Computed values

r2SCAN meta-GGA run on Nb-Ir-Sn compound Nb6IrSn (space group Pm-3), As substitutional on Sn, 1/4 substitution finished: substitutional energy = -0.7 eV